Calculated properties

| compound | symmetry | case | method | result |
|---|---|---|---|---|
| Sc2Co3Rh | P63/mmc, no. 194 | - | DFT-r2SCAN | Sc 3d electron count per atom (filled states) 1.9; occupied Sc 3d band centre relative to EF -2.25 eV; Co 3d electron count per atom (filled states) 7.8; occupied Co 3d band centre relative to EF -2.46 eV; Rh 4d electron count per atom (filled states) 8.4; occupied Rh 4d band centre relative to EF -2.97 eV |
| AgAlSnS4 | I-4, no. 82 | - | r2SCAN shifted to the HSE06 gap | direct absorption edge (α = 1 μm⁻¹) 2.88 eV; calculated absorption onset energy minus bandgap 0.13 eV; direct absorption edge (α = 10 μm⁻¹) 3.26 eV; coefficient of direct absorption for 589 nm light 0.00 per μm; ideal solar cell efficiency for a 0.5 μm thick absorber with direct absorption only 5.6 % |
| Sr3SiCl2 | Immm, no. 71 | - | r2SCAN+rVV10 shifted to the HSE06 gap | calculated absorption onset energy minus bandgap 0.15 eV; direct absorption edge (α = 10 μm⁻¹) 1.16 eV; coefficient of direct absorption for 589 nm light 25 per μm; ideal solar cell efficiency for a 0.5 μm thick absorber with direct absorption only 9.5 % |
| RbGdCu2P2 | P-3m1, no. 164 | - | DFT-r2SCAN | Cu–P nearest-neighbor distance 2.32 Å; Gd–P nearest-neighbor distance 2.95 Å; Rb–Cu nearest-neighbor distance 3.51 Å |
| Ba2La3Ti3NbO15 | P3c1, no. 158 | - | DFT-r2SCAN | formation energy -3.5 eV per atom |
| SrAgF6 | P-1, no. 2 | - | DFT-r2SCAN | energy separation to the next valence band of the same spin 0.78 eV |
| C6H16N2O6P2Pb | C2/c, no. 15 | - | r2SCAN+rVV10 shifted to the HSE06 gap | refractive index at 589 nm normal to the ab plane 1.70; refractive index along the b axis at 589 nm 1.73; index of refraction along a at a wavelength of 589 nm 1.74 |
| CsCuNiF5 | Imma, no. 74 | - | r2SCAN+U | Cu atomic magnetic moment μ(Cu) -0.75 μ_B; Ni atomic magnetic moment μ(Ni) 1.74 μ_B |
| Ce2Ir3Si5 | Ibam | - | DFT-r2SCAN | Bader volume averaged over Ce sites 18.6 Å3; Bader volume averaged over Ir sites 22.7 Å3; Bader volume averaged over Si sites 13.0 Å3 |
| Ag3In3SnS8 | R-3m | 119Sn Mössbauer spectrum | DFT-r2SCAN | isomer shift (IS) at the Sn site relative to CaSnO3 or SnO2 1.13 mm/s; Sn Mössbauer ΔEQ 0.01 mm/s; principal EFG component Vzz at the Sn site -0.164 ×10²¹ V/m²; quadrupole asymmetry parameter for tin 0.00 |
| KLiTcCl6 | P-31c, no. 163 | - | r2SCAN+rVV10 | in-plane (ab) hole effective mass 8.4 m₀; mh* along c 49 m₀ |
| LaPt2In3 | P6/mmm, no. 191 | - | DFT-r2SCAN | 5d-projected local density of states at the Fermi level per eV per lanthanum atom 0.68; 4f-projected local density of states at the Fermi level per eV per lanthanum atom 0.085; 5d-projected local density of states at the Fermi level per eV per platinum atom 0.25; 5s-projected local density of states at the Fermi level per eV per indium atom 0.035; 5p-projected local density of states at the Fermi level per eV per indium atom 0.33 |
| IrZn3 | I4/mmm, no. 139 | - | DFT-r2SCAN | g(EF) 0.31 per eV per atom |
| BaSrMgWO6 | F-43m, no. 216 | - | DFT-r2SCAN | energy spacing of the two uppermost valence bands 0.00 eV |
| Sc3CuAg2 | P4/mmm, no. 123 | - | DFT-r2SCAN | G-modulus 37.8 GPa; elastic modulus (E) 99.6 GPa; Poisson's ratio 0.32; density 6.06 g/cc; bulk modulus of elasticity 91.1 GPa; universal anisotropy 0.48 |
| CsAcGeS4 | P21/m, no. 11 | - | r2SCAN+rVV10 | principal EFG component Vzz at the Ge site -3.16 ×10²¹ V/m²; quadrupole asymmetry parameter for germanium 0.65; unsigned quadrupole coupling constant (QCC) of Ge 15.0 MHz; highest-frequency Ge NQR line 2.41 MHz |